Computed values

C₁₄H₉I in No. 62, at 1.5 GPa / HSE06+D3(BJ) / minimum optical phonon frequency ω_min at the Γ point (imaginary modes negative): 22.47 cm⁻¹
BaNiPb₂ in No. 63 / SevenNet-l3i5 (machine-learned potential) / minimum optical phonon frequency ω_min at the Γ point (imaginary modes negative): 23.45 cm⁻¹
C₁₁H₆ClO₃P in No. 2, at 3 GPa / r²SCAN+D3(BJ) / minimum optical phonon frequency ω_min at the Γ point (imaginary modes negative): 52.99 cm⁻¹
F₂HTl in No. 166 / LDA / minimum optical phonon frequency ω_min at the Γ point (imaginary modes negative): 98.41 cm⁻¹
Al₂CdO₆Si in No. 146 / MACE-MPA-0 (machine-learned potential) / minimum optical phonon frequency ω_min at the Γ point (imaginary modes negative): 94.29 cm⁻¹
O₂Pb₄SeTe in No. 38 / MACE-MPA-0 (machine-learned potential) / minimum optical phonon frequency ω_min at the Γ point (imaginary modes negative): -49.17 cm⁻¹
Cs2LuScSe4 in R-3m / SevenNet-0 (machine-learned potential) / minimum optical phonon frequency ω_min at the Γ point (imaginary modes negative): 28.80 cm⁻¹
Bi₂Ru in No. 12 / PBEsol / minimum optical phonon frequency ω_min at the Γ point (imaginary modes negative): 59.23 cm⁻¹
BiOS₂Sb in No. 129 / MACE-MPA-0+D3(BJ) (machine-learned potential) / minimum optical phonon frequency ω_min at the Γ point (imaginary modes negative): -61.89 cm⁻¹
Cl₅GaSn in No. 71 / SevenNet-l3i5 (machine-learned potential) / minimum optical phonon frequency ω_min at the Γ point (imaginary modes negative): -97.29 cm⁻¹
BePb₃S₄ in No. 121 / PET-OMat-S (machine-learned potential) / minimum optical phonon frequency ω_min at the Γ point (imaginary modes negative): -25.08 cm⁻¹
Ba₂MgS₃ in No. 164 / PBEsol / minimum optical phonon frequency ω_min at the Γ point (imaginary modes negative): 65.55 cm⁻¹